First-principles data

* CoY2Si2 (No. 12), (010) slab, t_film = 6.1 Å: HSE12 net magnetic moment μ 0.32 μ_B/atom
* PtU (No. 63), (001) slab, t_film = 9.9 Å: GGA-PBEsol net magnetic moment μ 0.68 μ_B/atom
* NiMnSc2O6 (No. 14), (010) slab, t_film = 5.3 Å: r²SCAN (remark: not the ground state) net magnetic moment μ 0.50 μ_B/atom
* Fe2AlSi (P4/mmm), (110) surface, 3.9 Å film: GGA-PBEsol net magnetic moment μ 0.85 μ_B/atom